Calculated properties

At the r²SCAN level, MnZrO₃ [No. 161] shows a largest altermagnetic band splitting of 0.05 eV, a mean altermagnetic band splitting of 0.009 eV and a stabilization energy of the best altermagnetic state over the best non-altermagnetic state of 10.5 meV per magnetic atom.

According to r²SCAN+rVV10, Ti₂SiS₅ [No. 2] has an E_form of -1.27 eV/atom.

At the r²SCAN+rVV10 level, Pt₂SnVSe₆ [No. 11] (remark: the magnetic order is undecided) shows a maximum local magnetic moment of 1.96 Bohr magnetons, a magnetic polarization J of 0.00 T, a magnitude of the spin polarization at the Fermi level of 0.00 % and a lowest energy among non-FM spin configurations, referenced to FM of -16 meV per magnetic atom.

At the r²SCAN level, the (011̄3) surface plane of La₃RhSe₂ [No. 164] shows a surface energy per unit area of 0.69 J/m².

According to r²SCAN, the (110) surface plane of NbFeCoGa [No. 216] has an E_vac − E_F of 4.51 eV.

According to r²SCAN, Ni2Be17 [R-3m] has a magnetic moment per atom of 0.00 μB per atom.

At the r²SCAN+rVV10 level, the (100) surface of MgAl2Se4 [P-42m] shows a surface energy per unit area of 0.57 J/m².

At the r²SCAN level, brownmillerite-type dicalcium aluminate shows a modulus of rigidity of 85 GPa and a modulus of elasticity of 217 GPa.

At the r²SCAN+U level, BaPbCr₂O₅ [No. 129] shows an atomic volume of 13.9 Å3/atom.

According to r²SCAN, the (101̄4) surface plane of Ba₂PI [No. 166] has a VBM depth below vacuum of 3.43 eV.

According to r²SCAN+rVV10, CrVTe₄ [No. 11] has a magnetic moment per atom of 0.00 μB per atom.

At the r²SCAN level, La2CuSiN4 [P4mm] shows a density ρ of 6.81 g cm⁻³, a ΔE vs. competing phases of 325 meV/atom, an E_coh of 5.38 eV/atom and a N(E_F) of 0.20 per eV per atom.

At the r²SCAN level, rocksaline MgWN₂ shows a compression modulus of 279 GPa.

According to HSE, Na₄UO₂(CO₃)₃ (sodium uranyl tricarbonate) [No. 9] has an E_form of -2.12 eV/atom.

According to r²SCAN, Ta₆Co₇ mu phase has an E_form of -0.13 eV/atom.

According to r²SCAN+rVV10, GeIr₂O₇ [No. 14] has a maximum local magnetic moment of 0.30 Bohr magnetons, a magnetic polarization J of 0.00 T, a magnitude of the spin polarization at the Fermi level of 0.00 % and a lowest energy among non-FM spin configurations, referenced to FM of -11 meV per magnetic atom.